Calculated properties

compound, system, functional, remark, result
"Zr-N scission by HF₂⁻ at an oxidized Zr nitride surface (aqueous, cluster model ZrF₃-NHZr(OH)₃)", "3 extra explicit H2O, [etchant] = 1 M, incoming ligand coordinates to the metal first", r2SCAN-D4/SMD//B3LYP-D4, "this method missed its lab check; another path, with a much lower barrier, may be taken instead; the metal has fewer neighbors than in many solids, so may react far more easily than its film; the metal may hold too few waters; ωB97M-V's barriers on metals are below measured ones; forms with a further bridge, which can be much lower, were left out", "effective activation Gibbs energy at 25 °C (maximum rise above the lowest preceding minimum, reactants included) 76.6 kJ mol⁻¹; log10 of the Eyring rate constant per bond (s⁻¹) at 25 °C and 1 M etchant -0.6"
the aqueous cleavage of the In-O bond of InF2(H2O)-OIn(OH)2(H2O) (a cluster model of In2O3) by HF, "3 further explicit waters, etchant at 1 mol/L, a path on which the metal first binds the new group", ωB97M-V/C-PCM//B3LYP-D4, "this method missed its lab check; the metal has fewer neighbors than in many solids, so may react far more easily than its film; the metal may hold too few waters; ωB97M-V's barriers on metals are below measured ones; forms with a further bridge, which can be much lower, were left out", "effective activation Gibbs energy at 25 °C (maximum rise above the lowest preceding minimum, reactants included) 60.4 kJ mol⁻¹; log10 of the Eyring rate constant per bond (s⁻¹) at 25 °C and 1 M etchant 2.2"
F⁻-promoted hydrolytic rupture of the silicon–silicon bond in a Si(SiH₃)(OH)₂-SiH₃ cluster representing silicon in aqueous medium, "3 extra explicit H2O, [etchant] = 1 M, associative pathway", ωB97M-V/C-PCM//B3LYP-D4, this method missed its lab check, "effective activation Gibbs energy at 25 °C (maximum rise above the lowest preceding minimum, reactants included) 65.9 kJ mol⁻¹; log10 of the Eyring rate constant per bond (s⁻¹) at 25 °C and 1 M etchant 1.2"
Si–Si bond rupture on H₂O attack in aqueous medium (silicon represented by the cluster SiH(SiH₃)F–SiH₃), "+3 explicit H2O, pure H2O, associative", DLPNO-CCSD(T)/CBS//B3LYP-D4 plus ωB97M-V/SMD solvation, this method missed its lab check, "effective activation Gibbs energy at 25 °C (maximum rise above the lowest preceding minimum, reactants included) 108.4 kJ mol⁻¹; lg(k/s⁻¹) per bond from Eyring theory in pure H2O at 25 °C -6.2"
aqueous cleavage of the Si-N bond of Si(SiH3)(NH2)2-NHSiH3 (a cluster model of silicon-rich nitride) by H3PO4, "3 additional explicit H₂O, etchant at 1 mol L⁻¹, alternative pathway (associative) rather than the lowest found", r2SCAN-D4/SMD//B3LYP-D4, "this method missed its lab check; rough, as a constrained structure stands in for a saddle; ωB97M-V's Si-N barriers are far below those from measured etch rates", "effective activation Gibbs energy at 25 °C (maximum rise above the lowest preceding minimum, reactants included) 59.0 kJ mol⁻¹"
Si–N bond cleavage by HF at Si(OH)₂-NH in the Si(OH)₂NH(SiH₂NH) ring (silicon nitride cluster model) in aqueous solution, "3 additional explicit H₂O, etchant at 1 mol L⁻¹, alternative pathway (associative) rather than the lowest found", PBE0-D3(BJ)/SMD//B3LYP-D4, this method missed its lab check; ωB97M-V's Si-N barriers are far below those from measured etch rates, "effective activation Gibbs energy at 25 °C (maximum rise above the lowest preceding minimum, reactants included) 23.5 kJ mol⁻¹"
Ti–N bond scission in TiF₃-NH₂ (oxidized Ti nitride surface cluster) by aqueous HF in the presence of H₃O⁺, "explicit solvation by 3 extra waters, 1 molar etchant in preassociated form, bond from metal to entering group formed first", ωB97M-V/SMD//B3LYP-D4, "this method missed its lab check; the metal has fewer neighbors than in many solids, so may react far more easily than its film; the metal may hold too few waters; ωB97M-V's barriers on metals are below measured ones", "effective activation Gibbs energy at 25 °C (maximum rise above the lowest preceding minimum, reactants included) 62.4 kJ mol⁻¹; log10 of the per-bond transition state theory rate in s⁻¹ at 25 °C with 1 M preformed etchant complex 1.9"
aqueous-phase Si–N bond breaking by HF in silicon nitride modeled by the SiF₃-NH₂ cluster, "3 additional explicit H₂O, etchant at 1 mol L⁻¹, alternative pathway (associative) rather than the lowest found", LC-ωPBE-D3(BJ)/SMD//B3LYP-D4, this method missed its lab check; a structure keeps a stray imaginary mode; ωB97M-V's Si-N barriers are far below those from measured etch rates, "effective activation Gibbs energy at 25 °C (maximum rise above the lowest preceding minimum, reactants included) 76.9 kJ mol⁻¹"
breaking of the Si–N bond of Si(NH₂)₂-NH by a water molecule with the aid of H₃PO₄ in aqueous medium (silicon nitride modeled as the ring cluster Si(NH₂)₂NH(SiH₂NH)), "1 M etchant plus 3 more explicit water molecules, associative channel, second alternative to the lowest channel identified", r2SCAN-D4/SMD//B3LYP-D4, this method missed its lab check; ωB97M-V's Si-N barriers are far below those from measured etch rates, "effective activation Gibbs energy at 25 °C (maximum rise above the lowest preceding minimum, reactants included) 28.9 kJ mol⁻¹"
the aqueous cleavage of the Si-N bond of Si(OSiH3)2(OH)-NHSiH3 (a cluster model of silicon oxynitride) by OH⁻, "3 further explicit waters, etchant at 1 mol/L, associative path", r2SCAN-D4/SMD//B3LYP-D4, this method missed its lab check; ωB97M-V's Si-N barriers are far below those from measured etch rates, "effective activation Gibbs energy at 25 °C (maximum rise above the lowest preceding minimum, reactants included) 44.2 kJ mol⁻¹; log10 of the Eyring rate constant per bond (s⁻¹) at 25 °C and 1 M etchant 5.1"
aqueous cleavage of the Si-Si bond of SiH(OH)-SiH2 in the ring SiH(OH)(SiH2)3 (a cluster model of amorphous silicon) by OH⁻, "3 extra explicit H2O, [etchant] = 1 M, associative pathway", ωB97M-V/SMD//B3LYP-D4, this method missed its lab check, "effective activation Gibbs energy at 25 °C (maximum rise above the lowest preceding minimum, reactants included) 47.6 kJ mol⁻¹; log10 of the Eyring rate constant per bond (s⁻¹) at 25 °C and 1 M etchant 4.5; log k2 (Eyring, per bond, k2 in M⁻¹ s⁻¹, 25 °C, infinite dilution) 7.5"
the aqueous cleavage of the Ge-Te bond of GeH2(OH)-TeGeH3 (a cluster model of GeTe) by water, "3 further explicit waters, in pure water, direct path with no adduct", LC-ωPBE-D3(BJ)/SMD//B3LYP-D4, this method missed its lab check, "effective activation Gibbs energy at 25 °C (maximum rise above the lowest preceding minimum, reactants included) 66.4 kJ mol⁻¹; lg(k/s⁻¹) per bond from Eyring theory in pure H2O at 25 °C 1.2"